Calculated properties

crystal	system	functional	result
gas-phase formation of AlH(CH₃)Cl and Si(CH₃)₄ from Al(CH₃)₂Cl and SiH(CH₃)₃ via ligand exchange	-	ωB97X-D3(BJ)	r(Al–C) of the reacting bond in the first reactant 1.94 angstrom; Mayer bond order of the reacting Al-C bond in the first reactant 1.10; Hirshfeld stockholder charge of the first reactant's aluminum atom 0.58 e; R_Si–H (reacting bond in reactant 2) 1.49 angstrom; Mayer bond order (MBO) of the reactive Si–H bond in the second reactant 0.94; Hirshfeld partial charge on the Si atom of the second reactant 0.36 e
reactant complex of the gas-phase ligand exchange Ni(CH2CHCH2)Cp + Al(N(CH3)2)3 → Ni(N(CH3)2)Cp + Al(CH2CHCH2)(N(CH3)2)2	multiplicity: singlet	ωB97X-D3(BJ)	Al–C separation for the bond created by the reaction 3.88 angstrom; Al-C MBO (bond formed on reaction) 0.00
intermediate of the gas-phase ligand exchange Ir(EtCp)(cod) + AlCl3 → Ir(cod)Cl + Al(EtCp)Cl2	singlet, with both the old and the new bonds; cod: 1,5-cyclooctadiene	ωB97X-D3(BJ)	Al–C separation for the bond created by the reaction 2.02 angstrom; Al-C MBO (bond formed on reaction) 0.93
vapor-phase conversion of Al(CH₃)₂Cl to Al((CH₃)₃CNH)(CH₃)Cl by protonolysis with (CH₃)₃CNH₂ (byproduct CH₄)	-	ωB97X-D3(BJ)	r(Al–C) of the reacting bond in the first reactant 1.94 angstrom; Mayer bond order of the reacting Al-C bond in the first reactant 1.10; Hirshfeld stockholder charge of the first reactant's aluminum atom 0.58 e; R_H–N (reacting bond in reactant 2) 1.02 angstrom; Mayer bond order (MBO) of the reactive H–N bond in the second reactant 0.99
intermediate of the gas-phase ligand exchange YCp3 + AlH3 → YHCp2 + AlH2Cp	singlet state, after bond formation but before bond cleavage	ωB97X-D3(BJ)	Al–C separation for the bond created by the reaction 2.12 angstrom; Al-C MBO (bond formed on reaction) 0.70
transition state of the gas-phase ligand exchange Ru(EtCp)(dmpd) + AlCl3 → Ru(dmpd)Cl + Al(EtCp)Cl2	singlet path, step 1 of 2; dmpd: 2,4-dimethylpentadienyl	ωB97X-D3(BJ)	Al–C separation for the bond created by the reaction 2.02 angstrom; Al-C MBO (bond formed on reaction) 0.78
reactant complex of the gas-phase ligand exchange Al(CH3)2Cl + Si(CH3)3(N(CH3)2) → Al(N(CH3)2)(CH3)Cl + Si(CH3)4	multiplicity: singlet	ωB97X-D3(BJ)	Al–C distance (bond broken in the reaction) 1.96 angstrom; Mayer bond order of the Al–C bond broken in the reaction 1.10; Si–N distance (bond broken in the reaction) 1.83 angstrom; Mayer bond order of the Si–N bond broken in the reaction 0.82; Al–N separation for the bond created by the reaction 2.04 angstrom; Al-N MBO (bond formed on reaction) 0.49
reactant complex of the gas-phase ligand exchange TaH3Cp2 + Al(CH3)3 → TaH3(CH3)Cp + Al(CH3)2Cp	multiplicity: singlet	ωB97X-D3(BJ)	Al–C separation for the bond created by the reaction 3.34 angstrom; Al-C MBO (bond formed on reaction) 0.02